First-principles data

1. beta-Si3N4 in P63/m: PBE+D4 (remark: doubtful: it includes the strain energy of another functional's geometry) total energy with respect to the P31c structure -3.99 meV/atom